{"compound": "spinel Y₂MgS₄", "space_group": "Fd-3m", "system": "Ni incorporated on the Mg sublattice (NiMg)", "method": "r2SCAN with HSE06 band edges", "donor level (+/0) above E_v [eV]": 0.52, "donor level (+/0) below E_c [eV]": 2.26, "acceptor level (0/−) above E_v [eV]": 2.28, "acceptor level (0/−) below E_c [eV]": 0.50}